Calculated properties

Task: estimate the DFT-r2SCAN result for CuMgIn4S8 (space group R3m).
Answer: average atomic basin volume of copper from Bader analysis 14.7 Å3, average atomic basin volume of magnesium from Bader analysis 5.6 Å3, average atomic basin volume of indium from Bader analysis 15.9 Å3 and average atomic basin volume of sulfur from Bader analysis 27.3 Å3